DFT results

crystal; method; remark; grain boundary energy [J/m²]
the (22-41)[1-100] symmetric tilt grain boundary in AlB2-type TiB2; RPBE; not checked against measurements; 2.572